Within GGA-PBEsol, trigonal Co₃Ni₂ [P3̄m1] is found to have a formation energy per atom of 0.0 eV/atom.
Within RPA@r2SCAN, trigonal LaScCu₂Ni₂ [P3̄m1] is found to have a formation energy per atom of -0.2 eV/atom.
Within PET-OMat-S (machine-learned potential), cubic LaSb [F4̄3m] is found to have a formation energy per atom of -0.7 eV/atom. As measured, LaSb (NaCl type, Fm-3m) has a formation enthalpy of -70.8 kcal/mol.
tetragonal Fe₂Ni₅Zn [I4/mmm] was studied in GGA-PBEsol, where its formation energy per atom equals -0.1 eV/atom.
tetragonal ordered Sr₀.₈Ba₀.₂S [I4/mmm] was studied in GGA-PBEsol, where its formation energy per atom equals -2.2 eV/atom.
Within SevenNet-l3i5+D3(BJ) (machine-learned potential), Y2ZnPtO6 [C2/m] is found to have a formation energy per atom of -2.2 eV/atom.
Ag3YGa2Se6 [I-4] was studied in r2SCAN+D3(BJ) (remark: doubtful: it includes the strain energy of another functional's geometry), where its formation energy per atom equals -0.7 eV/atom.
Within r²SCAN, InAl2BP4 [Cm] is found to have a formation energy per atom of -0.3 eV/atom.
tetragonal Ba₂CoCuN [P4/mmm] was studied in r2SCAN+rVV10, where its formation energy per atom equals -0.3 eV/atom.
hexagonal Mn₂CSb [P6₃/mmc] was studied in SCAN (remark: doubtful: it includes the strain energy of another functional's geometry), where its formation energy per atom equals 0.1 eV/atom.
tetragonal CdZnHfSe₄ [I4̄] was studied in PET-OMat-S (machine-learned potential), where its formation energy per atom equals -0.8 eV/atom.
Within GGA-PBEsol, orthorhombic GdFeGe₂ [Cmcm] is found to have a formation energy per atom of -0.6 eV/atom.